Simulation summary

HSE06 hybrid DFT predicts that As on Si's site next to O on C's site in 4H-SiC (P63mc) (remark: shallow levels aren't counted) has an upper limit of the stable charge-state range of 3 e and a lowest stable charge state of 1 e. HSE06 hybrid DFT predicts that a F dopant on an O site next to the H interstitial in m-hafnium(IV) oxide (remark: shallow levels aren't counted) has an upper limit of the stable charge-state range of 2 e and a lowest stable charge state of -2 e.